Simulation summary

1. cyclo[CH(SiI)CHCHCHCH]* on Si-terminated TaSi2(10-12): rev-vdW-DF2 d_Si–C of the adsorbed species 1.95 Å, longest intra-adsorbate C-C bond length 1.55 Å
2. cyclo[CH(SiH)CHCHCHCH] adsorbed on Co/Si-terminated CoSi(100): rev-vdW-DF2 d_Si–C of the adsorbed species 1.92 Å, longest intra-adsorbate C-C bond length 1.55 Å